Calculated properties

Task: estimate the r²SCAN on HSE06 geometries result for a Ga dopant on a Mg site in magnesia (charge 0, spin 1/2, about Oh symmetry, nucleus: Mg with 6 O at 2.10 Å, 5.95 Å from the atom with the most spin, mean of 12 alike) (remark: this charge is never the stable one; the isotropic part lacks core polarization).
Answer: ²⁵Mg isotropic hyperfine coupling constant -1.16 MHz and anisotropic ²⁵Mg hyperfine coupling constant b (A∥ = a + 2b) -0.02 MHz